Calculated properties

formula & symmetry & case & theory & remark & result \\
\hline
one N atom on free-standing graphene with a C6-ring vacancy & - & - & r2SCAN+rVV10 & r2SCAN+rVV10 missed the one such barrier measured; the atom falls into the opening, which then holds it; leaving the opening costs more & barrier height for translocation through the sheet starting from where it lands 0.00 eV \\
alpha-quartz silica & - & nearest-neighbor S$_{O}$–Ge$_{Si}$ pair, charge -1, spin 1/2, about C1 symmetry, nucleus: Si with 4 O at 1.58 to 1.63 Å, 3.22 Å from the atom with the most spin & r2SCAN on HSE06 geometries & a lower, rearranged state exists; the isotropic part lacks core polarization & Si-29 contact hyperfine constant -16.9 MHz; A$_{dip}$(²⁹Si) (A∥ = A$_{iso}$ + 2A_dip) -0.84 MHz \\
ruthenium (Ru) & P6$_3$/mmc, no. 194 & brittle cleavage parallel to the (11-22) crystallographic plane, cut between atomic planes 1.14 Å apart & PBEsol on rescaled r2SCAN geometries & not checked against measurements & Griffith work of fracture after relaxation in a 1×1 in-plane cell (both fracture surfaces together) 7.28 J/m²; unrelaxed work of separation (both surfaces combined) 7.60 J/m²; ideal cleavage strength (rigid separation, estimated at the opening where the r2SCAN stress peaks) 46.8 GPa \\
Cu(100) (clean) & - & gain peak (mostly the rock of CH3 bonded to N) in the infrared difference spectrum (after less before, reacting groups only, field normal to the surface, 20 cm-1 line width) of the step SiMe3(NMe2) → SiMe3* + NMe2*, 1.0 nm² cell & r2SCAN+rVV10 & not checked against measurements; the product may have lower forms & infrared intensity per cell of a single line as high as the gain peak 1.9 km/mol \\
h-boron nitride & P6$_3$/mmc, no. 194 & nearest-neighbor O$_{N}$–N$_{B}$ pair, at the measured lattice, charge 0, spin 1/2, about Cs symmetry, nucleus: B with 3 N at 1.43 to 1.44 Å, 2.43 Å from the atom with the most spin, mean of 2 alike & r2SCAN on HSE06 geometries & - & ¹¹B nuclear quadrupole coupling eQV_zz/h 3.65 MHz; spin-up minus spin-down electron count in the atom's Voronoi cell 0.021 electrons \\
hafnium silicate (HfSiO$_4$) & I4$_1$/amd, no. 141 & nearest-neighbor Ti$_{Hf}$–Al$_{Si}$ pair, charge +1, spin 1, about C1 symmetry, nucleus: O with 1 Al at 1.76 Å, 1 Ti at 1.95 Å and 1 Hf at 2.81 Å, 2.89 Å from the atom with the most spin & HSE & - & p contribution to the site's PAW-sphere spin magnetisation 0.537 electrons \\
diffusion of the interstitial H along the Σ19 (331)[1-10] symmetric tilt grain boundary in diamond-cubic Si & - & charge -1 & HSE & not checked against measurements; no finite-size charge correction; a filled level lies in the conduction band, so the defect's own charge may not be the cell's & migration energy along [11-6] 1.03 eV; excess migration barrier over bulk for the easiest direction -0.24 eV \\
the reactant complex of the gas-phase abstraction Sc(N(CH3)2)3 + Cl → Sc(CH3NCH2)(N(CH3)2)2 + HCl & - & doublet & PBE0-D3(BJ)//ωB97X-D3(BJ) & not checked against measurements & 298 K enthalpy referenced to the isolated reactants -323.4 kJ/mol \\
Al(111) (clean surface) & - & surface Al atom (bonded to 7 Al, and to Cl and W of the adsorbate; 0.3 Å above the adsorbate-free surface's top heavy atom) beside the adsorbed product of the step WCl5 → WCl4* + Cl*, coverage 0.91 per nm² & RPBE ΔSCF on r2SCAN+rVV10 geometries & its lab check passed, but had no case like this; the product may have lower forms & BE(Al 2p3/2) relative to the Fermi edge with single-line experimental calibration 73.21 eV; Al 2p3/2 chemical shift referenced to the substrate's own Al 2p3/2 line 0.56 eV \\
solid Ce(C13H32N3Si2)2(C6H16NSi) (C13H32N3Si2 has SMILES CC(C)N=C([N-]C(C)C)N([Si](C)(C)C)[Si](C)(C)C, C6H16NSi has SMILES CC(C)[N-][Si](C)(C)C) & - & molecular crystal, space group P21/c, 4 formula units per primitive cell & rev-vdW-DF2 & - & average length of the Ce–N bonds 2.484 Å; nearest H–H distance between neighbouring molecules 2.01 Å; shortest intermolecular C···H distance 2.79 Å; nearest C–C distance between neighbouring molecules 3.61 Å \\
single ruthenium adatom at a close-packed step of Pt(100) & - & - & RPBE & - & ΔE(terrace → step foot) -0.156 eV \\
In$_2$O$_3$ (amorphous) & - & O atom (bonded to 4 In; 2.98 Å from the defect) at an O vacancy (charge +2; the missing O was bonded to 4 In; nearest metals In at 2.3 Å, In at 2.5 Å, In at 2.5 Å, In at 2.7 Å and In at 3.7 Å) & LAK on r2SCAN geometries & such values missed their lab check; a learned potential made the glass & ¹⁷O QCC (C_Q) 1.79 MHz \\
anatase titanium dioxide & - & Mn$_{Ti}$, charge +1, spin 2, about Cs symmetry, nucleus: O with 3 Ti at 1.92 to 2.00 Å, 4.27 Å from the atom with the most spin, mean of 2 alike & PBEsol on HSE06 geometries & a lower, rearranged state exists; a state with opposed spins is lower; the ground state is unsure; not a gapped ground state in this method & ¹⁷O isotropic hyperfine coupling constant -1.56 MHz; ¹⁷O dipolar hyperfine coupling T (A∥ = a$_{iso}$ + 2T) -2.37 MHz; ¹⁷O quadrupolar coupling constant C$_Q$ -0.99 MHz; spin-up minus spin-down electron count in the atom's Voronoi cell 0.058 electrons \\
monoclinic HfO$_2$(-111) ALD starting surface with 2.3 terminal hydroxyls and 2.3 bridging hydroxyls (OH) per nm² & - & reaction O-H* + O-Ga(OH)2* → (O)2Ga(OH)* + H2O (condensation; following O-H* + GaMe3 → O-GaMe2* + CH4 and then O-GaMe2* + H2O → O-GaMe(OH)* + CH4 and then O-GaMe(OH)* + H2O → O-Ga(OH)2* + CH4; the grafted Ga is bonded to one O and one OH of the surface), 1.31 nm² cell & rev-vdW-DF2//r2SCAN+rVV10 & not checked against measurements & ΔE$_{rxn}$ (separated products) 1.96 eV; reaction energy to the adsorbed products, before desorption 0.93 eV; desorption energy of the volatile product 1.03 eV \\
Si0.5Ge0.5(100), with OH on each dimer's Si and H on its Ge, on alternate sides of the row & - & reaction O-H* + AlMe3 → O-AlMe2* + CH4 (first ligand exchange), 1.22 nm² cell & RPBE//r2SCAN+rVV10 & not checked against measurements; one random arrangement of the alloy & precursor-state adsorption energy before reaction (negative = bound) -0.20 eV; reaction energy from separated reactants to separated products -1.48 eV; reaction energy ΔE, separated reactants → adsorbed products (before desorption) -1.41 eV; desorption energy of the volatile product -0.07 eV \\
amorphous gallium zinc oxide with an atomic Ga:Zn ratio of 1:5 & - & O atom (bonded to 3 Ga at 1.87 to 1.93 Å), defect-free, quenched sample 7 & HSE06 on r2SCAN geometries & such values missed their lab check; a learned potential made the glass & ¹⁷O QCC (C_Q) 4.81 MHz \\
amorphous gallium zinc oxide with an atomic Ga:Zn ratio of 2:1 & - & O atom (bonded to 2 Ga and 1 Zn; 3.79 Å from the defect) at interstitial H (charge -1; as a hydroxyl; nearest metals Ga at 2.4 Å, Ga at 2.6 Å, Ga at 2.9 Å, Zn at 3.0 Å and Ga at 3.1 Å) & r²SCAN & not checked against measurements; a learned potential made the glass; metals trap two of the electrons; without the cell's charged background, about 0.2 eV higher per unit of positive charge; with the core hole its sign may differ & initial-state O 1s core-level binding energy shift relative to the O average in the defect-free film -0.11 eV; O 1s binding energy shift without final-state effects, relative to the same atom in the absence of the defect 0.11 eV \\
lone Ca adatom on a suspended h-BN sheet, one layer thick, with a tetravacancy of one N and its three neighbours, its 6 edge atoms each saturated with one H & - & - & r2SCAN+rVV10 & not checked against measurements & cross-layer diffusion barrier starting at the landing site 1.11 eV \\
ZrCl$_4$/AlI$_3$/H$_2$ thermal ALD of ZrAl$_3$ on Al-terminated D0₂₃ ZrAl$_3$(110) & - & doses: 10 Pa for 2 s then 100 Pa for 10 s then 100 Pa for 10 s, with 5 s purges & a mean-field microkinetic model on r2SCAN+rVV10//rev-vdW-DF2 (worse than guessing on published processes) & this model missed its lab check; saturation is unsure, as dense layers rebuild the surface; no growth of ZrAl3; that may be false, as this functional puts deposition too far uphill; the amount may depend on the film's assumed reach & net number of Al atoms deposited per unit area per cycle at 400 °C -0.25 atoms/nm²; net number of Zr atoms deposited per unit area per cycle at 400 °C -0.082 atoms/nm² \\
Au(111) slab, initially bare, with Cl surface coverage of 20.6 atoms per square nanometre & - & 0.87 nm² cell & r2SCAN+rVV10 & a lower structure may exist; a rebuilt layer, which a real surface needn't reach & mean net Bader charge before modification, lifted surface Au atoms bonded to 4 added Cl atoms -0.03 e; mean q$_{Bader}$(Au) after modification, lifted surface Au bonded to 4 added Cl atoms 0.84 e \\
gaseous Zr(NMe2)2(OH) & - & name: bis(dimethylamido)(hydroxo)zirconium & G0W0@ωB97X-D3(BJ)//ωB97X-D3(BJ) & not checked against measurements & binding energy of occupied level 13 counted down from the HOMO, degenerate levels counted once 15.3 eV; binding energy of occupied level 14 counted down from the HOMO, degenerate levels counted once 15.3 eV; binding energy of occupied level 15 counted down from the HOMO, degenerate levels counted once 15.7 eV; binding energy of occupied level 16 counted down from the HOMO, degenerate levels counted once 16.2 eV; binding energy of occupied level 17 counted down from the HOMO, degenerate levels counted once 19.7 eV; binding energy of occupied level 18 counted down from the HOMO, degenerate levels counted once 22.7 eV \\
bare TiN(100) & - & reaction SiH2I2 → SiH2I* + I* (dissociative adsorption), 1.16 nm² cell & r2SCAN+rVV10 & its electronic state is in doubt & R(Si-I) in the transition-state geometry, bond broken 3.15 Å; lower limit of the transition-state imaginary frequency 18 cm^-1 \\
hexagonal La2O3 & P-3m1 & Si on La's site, net spin 1 μB at charge 0 and 0 μB at charge -1, in a metastable form at charge 0 & r²SCAN & one charge is never the lowest (negative U); the host also self-traps holes; such barriers missed their lab check, and real ones can be far lower & height of the crossing point above the initial-state minimum in the configuration coordinate diagram, hole capture at q = -1 0.64 eV; Marcus barrier height for hole trapping at the defect with charge -1 0.60 eV \\
wurtzite gallium nitride & P6$_3$mc, no. 186 & nearest-neighbor F$_{N}$–Cd$_{Ga}$ pair, charge 0, spin 1/2, about C1 symmetry, nucleus: N with 4 Ga at 1.93 to 1.95 Å, 1.94 Å from the atom with the most spin, the lower in isotropic coupling's size of 2 such & r2SCAN on HSE06 geometries & this charge is never the stable one; in a test radical the isotropic part was over 25% off the all-electron value & isotropic ¹⁴N hfcc 32.7 MHz; dipolar hyperfine coupling T of ¹⁴N (A∥ = A$_{iso}$ + 2T) 3.09 MHz \\
shorted parallel-plate capacitor made of (0001)-oriented WZ AlN and (111)-oriented, titanium-terminated TiN electrodes & - & 8 cation planes thick, rock-salt TiN strained to fit the film, abrupt single-domain model, with 1/3 N added for each outermost cation at its top interface, polarized toward the top interface & PBEsol on r2SCAN+rVV10 geometries & not checked against measurements; sensitive to spin in the reference capacitor & electron barrier shift ΔΦ$_e$ at the upper interface (nonstoichiometric minus stoichiometric) 0.51 eV \\
amorphous indium zinc oxide with an atomic In:Zn ratio of 1:1 & - & O atom (bonded to 2 In and 2 Zn; to 2 In and 1 Zn without the defect; 2.71 Å from the defect) at interstitial H (charge -1; as H on metal; nearest metals In at 1.9 Å, Zn at 2.0 Å, In at 2.2 Å, In at 3.0 Å and In at 3.4 Å) & LAK on r2SCAN geometries & such values missed their lab check; a learned potential made the glass; usually not the lowest form at this charge; includes a lasting rearrangement of the glass & ¹⁷O QCC (C_Q) -2.80 MHz \\
formation of PtH(CH$_3$)$_2$(OH)(CO) from Pt(CH$_3$)$_2$(CO) and H$_2$O by gas-phase oxidative addition & - & - & transition-state theory with Eckart tunneling on ωB97M-V//ωB97X-D3(BJ) & this method missed its lab check on rates; may be far slower at low pressure & log10 k at 100 °C (high-pressure limit, k in cm³ molecule⁻¹ s⁻¹) -29.0; log10 k at 200 °C (high-pressure limit, k in cm³ molecule⁻¹ s⁻¹) -25.8; log10 k at 300 °C (high-pressure limit, k in cm³ molecule⁻¹ s⁻¹) -23.6; log10 k at 400 °C (high-pressure limit, k in cm³ molecule⁻¹ s⁻¹) -22.0 \\
amorphous Al2O3 with 7.2 OH per nm² & - & C atom (in a molecule with no bond to the surface; bonded to O and Ru; one of 3 alike) of intact adsorbed tricarbonyl(1,3-cyclohexadiene)ruthenium, coverage 0.90 per nm² & HSE06 ΔSCF on r2SCAN+rVV10 geometries & not checked against measurements; one small patch, and a learned potential made the glass; the surface is metastable, as it has a lower form & core-level C 1s binding-energy shift (relative to C bonded to O and Ru in gaseous Ru(chd)(CO)3) -0.22 eV \\
V_O with 2 added H near the a-ZrO$_2$/a-Al$_2$O$_3$ interface & - & 0.1 Å into the amorphous Al2O3 from interface 1 & HSE & one site in one model; the passivant doesn't stay bonded at the defect; the defect moves or rebonds away from this site; its depth differs with its charge; this method missed its lab check & isotropic Zr-91 hyperfine coupling constant of the atom with the largest spin density, charge state +3 -51.1 MHz \\
amorphous indium gallium zinc oxide with an atomic ratio of In:Ga:Zn = 1:4:1 & - & O atom (bonded to 3 Ga and 1 Zn; 3.94 Å from the defect) at interstitial H (charge -1; as a hydroxyl; nearest metals Ga at 2.3 Å, Ga at 2.5 Å, Ga at 2.5 Å, Ga at 2.9 Å and In at 3.3 Å) & LAK on r2SCAN geometries & such values missed their lab check; a learned potential made the glass; metals trap two of the electrons, and in HSE06 such forms are almost never as stable as charge +1; includes a lasting rearrangement of the glass & ¹⁷O QCC (C_Q) 3.01 MHz \\
N-incorporated SiO$_2$ on the polar surfaces of 4H-SiC & - & Si atom (bonded to 3 O at 1.64 to 1.65 Å and 1 Si at 2.48 Å; 1.4 Å from the defect's centre; 5.4 Å into the amorphous SiO2 from the interface at the C face (000-1) of 4H-SiC) at an O vacancy (charge 0; 4.3 Å into the amorphous SiO2 from the interface at the C face (000-1) of 4H-SiC) in a stack & HSE06 ΔSCF & atoms' shifts narrowly missed their lab check; one small model of the interface; the frozen core made Si's shifts 12% too large in test molecules & Si 2p core-level shift relative to the same atom in the defect-free structure -0.64 eV \\
iridium incorporated at one Si lattice site 3.2 Å beneath the Mo$_3$Si(110) surface (Si-terminated) & - & - & rev-vdW-DF2 & - & height of the iridium atom over the uppermost atoms of the pristine surface -3.19 Å; off-site displacement of Ir 0.04 Å; Ir–Mo nearest-neighbour distance 2.68 Å; q$_{Bader}$(Ir) -1.20 e; maximal displacement magnitude among host atoms 0.06 Å \\